According to r²SCAN, rhombohedral Na₂MnPt₃ (R3̄m, no. 166) has a net spin moment of 0.00 μ_B/atom.
At the r²SCAN+D4 level, BSe (R3m) shows a net spin moment of 0.00 μ_B/atom.
At the r²SCAN+rVV10 level, orthorhombic Sr₂PN₃ (Cmce, no. 64) shows a net spin moment of 0.00 μ_B/atom.
According to r²SCAN+rVV10, tetragonal AgInSi₂As₄ (I4̄, no. 82) has a net spin moment of 0.00 μ_B/atom.
According to r²SCAN, Zn7In5N8 (P3m1) has a net spin moment of 0.00 μ_B/atom.
At the r²SCAN+rVV10 level, tetragonal HgBe₄Te₅ (P4̄m2, no. 115) shows a net spin moment of 0.00 μ_B/atom.
At the r²SCAN level, monoclinic Sr₂₁B₆N₂₀ (P2, no. 3) shows a net spin moment of 0.00 μ_B/atom.
According to r²SCAN, Co2AlSi3 (Pn-3m) has a net spin moment of 0.00 μ_B/atom.
At the r²SCAN+U level, triclinic Ca₃CeAgV₃O₁₃ (P1̄, no. 2) shows a net spin moment of 0.00 μ_B/atom.
At the r²SCAN+rVV10 level, LiAl5As4Se2 (Pmc21) shows a net spin moment of 0.00 μ_B/atom.
According to r²SCAN+rVV10, trigonal gallium bismuthide (GaBi) (P3̄m1, no. 164) has a net spin moment of 0.00 μ_B/atom.
According to r²SCAN+rVV10, tetragonal Th₂FeNiSb₂ (I4̄2d, no. 122) has a net spin moment of 0.00 μ_B/atom.